Simulation summary

We ran LAK ΔSCF on r2SCAN geometries on an O atom (neighbours Ga at 1.85 Å (which has 5 O), Ga at 1.86 Å (3 O), Ga at 1.88 Å (5 O); 2.91 Å from the defect) at interstitial H (charge -1; as H on metal; nearest metals Ga at 1.5 Å, Ga at 2.2 Å, Ga at 2.6 Å, Ga at 3.2 Å and Ga at 3.3 Å) in amorphous In-Ga oxide (In:Ga = 1:5) (remark: not checked against measurements; a learned potential made the glass; usually not the lowest form at this charge; without the cell's charged background, about 0.2 eV higher per unit of positive charge) and found that its oxygen 1s core-level binding energy minus its mean value in the film without defects is 0.09 eV. We ran r2SCAN on an O atom (bonded to 4 In; 2.73 Å from the defect) at an O vacancy holding one H (charge +1; as H on metal; the missing O was bonded to 4 In; nearest metals In at 1.9 Å, In at 2.2 Å, In at 2.2 Å, In at 2.7 Å and In at 3.4 Å) in amorphous In2O3 (remark: such values missed their lab check; a learned potential made the glass) and found that its oxygen-17 quadrupolar coupling C_Q is -1.27 MHz and its EFG asymmetry parameter η is 0.87. When the reaction Ta-O + HBr → Ta-Br + H-O of one molecule with one Ta-O bond in amorphous Ta2O5 (at one 1.81 Å bond picked as typical, with the attacked Ta bonded to 5 O, and the leaving O to 2 Ta at an angle of 141° to the bond) is calculated with PBE0-D3(BJ) on r2SCAN+rVV10 geometries (remark: a learned potential made the glass), the theoretical supercell bandgap at the Γ point prior to insertion of the molecule is 5.52 eV. When the band of the Hf-N stretch of NH2 bonded to Hf (one mode per cell) at the reacting site before the step N-Hf(NH2)(NEtMe)2* + NH3 → N-Hf(NH2)2(NEtMe)* + HNEtMe (earlier: Hf(NEtMe)4 binds at N-H and loses NEtMe as HNEtMe, then NH3 replaces the grafted group's NEtMe with NH2, releasing HNEtMe) on β-Si3N4(0001) with 6.0 NH2/nm² and 6.0 NH/nm² (cell covering 1.5 square nanometres) is calculated with PBEsol (remark: not checked against measurements; less sure, as it couples to atoms that were held; rough, from few k-points), the total in-plane IR intensity per cell (both components added) is 30 km/mol. When the reduction half-reaction [WF4(OH)(H2O)] + H⁺ + e⁻ ⇌ [WF4(H2O)2] in aqueous solution is calculated with LC-ωPBE-D3(BJ)/SMD//B3LYP-D4 with no outer waters (remark: the same calculation in ωB97M-V/SMD missed its lab check; the method's mean absolute error on like measurements is 0.44 V), the standard electrode potential vs SHE is -0.20 V. When Nb randomly substituted for Ti in titanium disilicide (space group Fddd) (11.9 defects per 100 lattice sites, i.e. 36% of the Ti sublattice) is calculated with PBEsol, the ρ_calc is 4.74 g/cc and the ΔV/V0 vs. the defect-free crystal with equal site count (uncertainty ≥ 0.5 percentage points) is 1.8 %. We ran RPBE ΔSCF on r2SCAN+rVV10 geometries on a Cl atom (in ClMoO2; bonded to Mo) of the adsorbed product of the step MoO2Cl2 → MoO2Cl* + Cl* on distorted cubic TaN(100) without adsorbates (adsorbed at an areal density of 0.65/nm²) (remark: not checked against measurements; the thin slab distorts; the surface is metastable, as it has a lower form; the program warned about the relaxation's electronic state; the slab is probably too thin, so it may be 0.4 eV off; the product may have lower forms) and found that its Cl 2p3/2 binding energy shift relative to Cl bonded to Mo in gas-phase MoO2Cl2 (work function of the adsorbate-free surface added) is -5.02 eV. We ran r2SCAN with HSE06 band edges on a substitutional Ge impurity at the Ga site in AlGa3P4 (space group P-43m) (alloy with ordered site occupancies) (remark: this method missed its lab check) and found that its highest stable charge state is 1 e and its lowest charge state that is stable is 0.00 e. We ran HSE06 ΔSCF on r2SCAN+rVV10 geometries on an S atom (bonded to H and C, and to Al of the surface) of intact adsorbed EtSH on clean a-Al2O3 slab (adsorbed at an areal density of 0.90/nm²) (remark: its lab check passed, but had no case like this; one small patch, and a learned potential made the glass; at best metastable, as a reacted form is lower) and found that its binding energy Eb of the sulfur 2p3/2 level with respect to the vacuum level of the surface without adsorbates (calibrated to one measured line) is 170.42 eV. When gaseous ZnBr2 (name: zinc dibromide) is calculated with binary-encounter-Bethe (BEB) theory on Hartree-Fock orbitals with an ωB97M-V threshold (remark: this method missed its lab check), the peak total electron-impact ionisation cross-section is 10.5 Å². When a substitutional Nb impurity at the Si site in zincblende SiGe (an ordered alloy, charge -1, spin 1, about Td symmetry, nucleus: Nb with 4 Ge at 2.53 Å, part of the defect and with the most spin) is calculated with r2SCAN on HSE06 geometries (remark: not checked against measurements), the CQ(⁹³Nb) is 0.00 MHz. When a surface Ga atom (bonded to 3 As, and to P of the adsorbate; 0.6 Å below the adsorbate-free surface's top heavy atom) beside intact adsorbed PH3 on bare In0.5Ga0.5As(110) (coverage 0.69 per nm²) is calculated with PBEsol ΔSCF on r2SCAN+rVV10 geometries (remark: its lab check passed, but had no case like this; the alloy is an ordered stand-in; its calibration, in a metal, may not carry over), the binding energy Eb of the gallium 2p3/2 level with respect to the vacuum level of the surface without adsorbates (calibrated to one measured line) is 1121.70 eV. We ran r2SCAN on r2SCAN+rVV10 geometries on HfS2 (P-3m1) with Cl on 2.08% of the S sites (6.2×10²⁰ cm⁻³) (bulk layered crystal, periodic array of neutral dopants, at the undoped r2SCAN+rVV10 lattice) (remark: not checked against measurements) and found that its Δ(EF − E_CBM) on switching on spin-orbit coupling for the pristine host in the rigid-band approximation (RBA) at the same n-type carrier density is 0.000 eV. When Ge on Ga's site next to Mn on Ga's site in wurtzite GaN (space group P63mc) (net spin 4 μB at charge +1 and 5 μB at charge 0) is calculated with HISS (remark: such barriers missed their lab check, and real ones can be far lower), the classical electron capture barrier at charge +1 from the configuration coordinate diagram is 1.14 eV, the Marcus electron-capture barrier, q = +1 is 1.38 eV, the height of the crossing point above the initial-state minimum in the configuration coordinate diagram, hole capture at q = 0 is 0.17 eV and the Eb (Marcus), hole capture, q = 0 is 0.09 eV. When the band of the rock of CH3 bonded to Si (the highest in wavenumber of 3 such; 3 modes per cell) at the reacting site after the step O-H* + SiMe3(NMe2) → O-SiMe3* + HNMe2 on GaAs(110) with all Ga on-top sites singly occupied by OH and all As on-top sites by H (cell covering 1.4 square nanometres) is calculated with r2SCAN+rVV10 (remark: not checked against measurements; the product may have lower forms), the surface-normal component of the infrared intensity per cell is 15 km/mol. We ran RPBE on r2SCAN geometries on La_Nb substitutional defect in amorphous Ni60Nb40 (average over sites) (remark: not checked against measurements; a learned potential made the glass; only 2 sites gave a value) and found that its substitutional formation energy referenced to bulk La and bulk Nb is 1.13 eV. When an O atom (bonded to 3 In and 1 Ga; to 2 In and 1 Ga without the defect; 2.74 Å from the defect) at interstitial H (charge -1; as H on metal; nearest metals Ga at 1.5 Å, Ga at 1.7 Å, Ga at 2.9 Å, In at 3.0 Å and In at 3.3 Å) in indium gallium oxide (amorphous, 1 In per 1 Ga) is calculated with LAK on r2SCAN geometries (remark: such values missed their lab check; a learned potential made the glass; usually not the lowest form at this charge), the oxygen-17 quadrupolar coupling C_Q is 2.08 MHz. When Cu at the Ir(111)/TaN(0001) coincidence interface with N-terminated WC-type TaN (one solute per 1.02 nm² of interface, lattice-matched at 16:13 surface cells with a 13.9° twist, mismatch strain of 2.7% and 2.7% taken up by TaN) is calculated with PBEsol (remark: the same calculation in r2SCAN missed its lab check; an idealized interface, with no sites tried inside the TaN; the fracture surfaces are metastable), the solute-induced change in the work of separation per solute atom in the Rice-Wang model, solute on the TaN side after fracture (negative = embrittling) is 1.08 eV. We ran HSE06-D3(BJ)//r2SCAN+rVV10 on the reaction Ge-H* + InMe3 → Ge-Me* + InHMe2 (ligand's swap with surface hydrogen) on germanium (100)-(2×1) surface, dimer dangling bonds each saturated by one H (cell cross-section 1.28 nm² parallel to the surface) (remark: not checked against measurements) and found that its surface reaction barrier from the adsorbed reactant, E_act is 1.27 eV, its transition-state energy relative to the separated reactants is 0.58 eV, its Ea,rev (from adsorbed products) is 1.31 eV and its overall activation energy, largest rise from any state to a later one, with desorption included is 1.27 eV. When an In atom (bonded to 5 O; 3.41 Å from the defect) at interstitial H (charge -1; as H on metal; nearest metals Zn at 1.6 Å, Zn at 1.9 Å, In at 2.0 Å, Zn at 2.2 Å and In at 3.4 Å) in amorphous InGaZnO_x (In/Ga/Zn molar ratio 5/1/6) is calculated with LAK on r2SCAN geometries (remark: such values missed their lab check, which had only other elements; a learned potential made the glass; usually not the lowest form at this charge), the quadrupole coupling constant C_Q of ¹¹⁵In is 169 MHz. We ran harmonic transition-state theory on r2SCAN+rVV10//rev-vdW-DF2 on the reaction NH3* → NH2* + H* on Ru(10-15) precovered with 1.2 chd per nm² (1.69 nm² cell, chd: 1,3-cyclohexadiene) (remark: the same calculation in rev-vdW-DF2 missed its lab check on clean surfaces' barriers) and found that its log10(kf/s⁻¹) at 200 °C is 4.1, its log10(kf/s⁻¹) at 300 °C is 5.5, its log10(kf/s⁻¹) at 400 °C is 6.5 and its log₁₀(k_−1/s⁻¹), reverse step, per site with θ = 1 for each reacting adsorbate, T = 300 °C is -1.4. We ran HSE06 on a complex of Li at an interstitial site and a substitutional Fe impurity at the Ga site in beta-gallium oxide (space group C2/m) (charge +1, spin 5/2, on the Ga site with 6 O at a mean 2.00 Å, about C1 symmetry, nucleus: O with 2 Ga at 1.83 to 1.96 Å and 1 Fe at 1.94 Å, 1.94 Å from the atom with the most spin) and found that its oxygen-17 hyperfine interaction tensor eigenvalue closest to zero is -9.59 MHz, its ¹⁷O principal hyperfine coupling constant (middle by magnitude) is -12.5 MHz, its principal component of A(¹⁷O) with the largest absolute value is -18.8 MHz and its core-polarisation term of the isotropic ¹⁷O HFCC is 3.91 MHz. We ran HSE06 ΔSCF on an O atom (bonded to 1 Si at 1.61 Å and 2 Hf at 2.11 to 2.26 Å; 0.4 Å into the amorphous SiO2 from the SiO2/HfO2 interface nearest the channel's lower face) in a stack of HfO2/SiO2 bilayer on (001)-oriented Si0.5Ge0.5 epitaxially strained to the Si lattice (remark: atoms' shifts narrowly missed their lab check; one small model of the interface; the alloy is an ordered stand-in) and found that its O 1s core-level shift relative to the mean binding energy inside the amorphous SiO2 on the channel's top face is -0.37 eV. We ran RPBE on rescaled r2SCAN geometries on a free-standing (100) slab, 1.75 nm thick, of cobalt monosilicide (space group P2_13) (thickness 32 atomic layers, each face terminated by Co and Si and cut 0.87 Å above the subsurface Co/Si layer, ordered O adatoms on the top face only, areal density 5.2 nm⁻²) and found that its largest local magnetic moment on any atom is 0.72 Bohr magnetons, its minimum atomic magnetic moment m_min (negative when opposite to the largest moment) is -0.02 Bohr magnetons and its net total of the atom-resolved magnetic moments (33-atom cell) is 1.80 Bohr magnetons. When Ga on As's site near the interface of Al2O3 on cation-terminated In0.5Ga0.5As(001) (4.7 Å into the In0.5Ga0.5As from interface 2, the lower cation-terminated (001) face of In0.5Ga0.5As against Al2O3, at a site bonded to 2 Ga + 2 In) is calculated with HSE06 (remark: one site in one model), the net spin moment, q = -1 is 1 Bohr magnetons, the closest-neighbor bond length of the Ga atom, to another Ga, charge state -1 is 2.433 Å, the net atomic charge on the Ga atom from IAO population analysis, charge state -1 is -0.32 e and the Hirshfeld spin population of the most spin-polarized atom, In, charge state -1 is 0.23 Bohr magnetons. We ran r2SCAN on HSE06 geometries on a complex of a substitutional N impurity at the O site and a substitutional Ga impurity at the Mg site in magnesium oxide (charge -1, spin 1/2, about C4v symmetry, nucleus: Mg with 6 O at 2.02 to 2.11 Å, 4.24 Å from the atom with the most spin, mean of 4 alike) (remark: this charge is never the stable one; the isotropic part lacks core polarization) and found that its ²⁵Mg Fermi contact term a_iso is -6.56 MHz and its b(²⁵Mg) = (A∥ − a)/2 is -0.27 MHz. We ran HSE06 on r2SCAN+rVV10 geometries on zinc blende AlN with Ca on 6.25% of the cation sites and compensating vacancies on 2.08% of the N sites (stress-free, one quasi-random Al45Ca3N47 cell) (remark: not checked against measurements) and found that its energy above the wurtzite phase is 63.5 meV per formula unit. When an O atom (bonded to 1 In, 1 Ga and 2 Zn; 3.95 Å from the defect) at an O vacancy (charge +2; the missing O was bonded to 2 Ga and 2 Zn; nearest metals Ga at 2.1 Å, Zn at 2.2 Å, Zn at 2.5 Å, Ga at 2.6 Å and Ga at 3.4 Å) in amorphous InGaZnO_x (In/Ga/Zn molar ratio 1/2/1) is calculated with LAK on r2SCAN geometries (remark: such values missed their lab check; a learned potential made the glass), the oxygen-17 quadrupolar coupling C_Q is 1.56 MHz. We ran r2SCAN+rVV10 with HSE06 band edges on a substitutional Pt impurity at the Ge site in cristobalite-like germanium diselenide (space group I-42d) (remark: a charge may not be stable; a further charge may be stable) and found that its lowest charge state that is stable is -4 e. When the N_Al-derived rearranged defect in Al3Ni5 (space group Cmmm) (initially on the 4j Al site, setting with a < b) is calculated with PBEsol + defect scattering theory (remark: not checked against measurements; a host atom left its site as it relaxed), the direction-averaged residual resistivity per atomic percent in the dilute limit is 47.2 μΩ cm per at.%. We ran harmonic transition-state theory on rev-vdW-DF2 on RhH(CO)4* → Rh(CO)4* + H* on Rh(111) precovered with 7.9 CO/nm² (1.01 nm² of surface per periodic cell) (remark: this method missed its lab check on clean surfaces' barriers; only an estimate, as no saddle converged; may be too fast, as any rise to the separated fragments isn't counted) and found that its log10 of the probability of reaction per impinging gas molecule at 300 °C, provided the layer does not block it is 0.0. When a complex of the O vacancy and a substitutional Ag impurity at the Zn site in zinc oxide (charge +2, spin 1/2, about Cs symmetry, nucleus: Zn with 4 O at 1.96 to 1.98 Å, 3.52 Å from the atom with the most spin) is calculated with r2SCAN on HSE06 geometries, the quadrupole coupling constant of ⁶⁷Zn is 3.12 MHz and the Voronoi spin population of the atom is 0.009 electrons.